crystal & system & functional & remark & result \\
\hline
MoOBr$_{2}$* dissociation into MoOBr* and Br* on Si-terminated Mo$_{3}$Si(110) with 11.8 preadsorbed O atoms per nm² & supercell area of 1.35 nm² & rev-vdW-DF2 & the layer has a lower arrangement that the search missed; the saddle has no imaginary mode on a rigid slab; the surface itself rearranges; the layer rearranges into a higher form than its reference, and a lower one may exist & Mo–Br distance in the transition state, breaking bond 3.27 Å; total net Bader charge of the adsorbed species in the TS geometry -1.46 e; ZPE(TS) − ZPE(reactant state) -0.01 eV \\
MoO$_{2}$Br$_{2}$(ads) → MoO$_{2}$Br(ads) + Br(ads) on Mo(110) at a NH precoverage of 10.7 nm⁻² & supercell area of 1.12 nm² & rev-vdW-DF2 & the layer rearranges into a higher form than its reference, and a lower one may exist & Mo–Br distance in the transition state, breaking bond 3.79 Å; absolute value of the transition-state imaginary frequency, frozen slab 29 cm⁻¹; total net Bader charge of the adsorbed species in the TS geometry -1.86 e \\